C2H2BClF3N (space group P-1), at p = 1.5 GPa by DFT-LDA (remark: doubtful) → harmonic mean of the directional hole effective masses 4.100 m_0